First-principles data

D019 MoIr3, 600 K
functional: r²SCAN
Λ_median of heat-carrying phonons: 15 nm
median velocity of the phonons responsible for heat conduction: 2.2 km/s
τ_median of heat-conducting phonons: 7.5 ps

Sr2FeTaO6 [P21/c], at 600 K
functional: r²SCAN+U
Λ_median of heat-carrying phonons: 1.4 nm
median velocity of the phonons responsible for heat conduction: 2.5 km/s
τ_median of heat-conducting phonons: 0.80 ps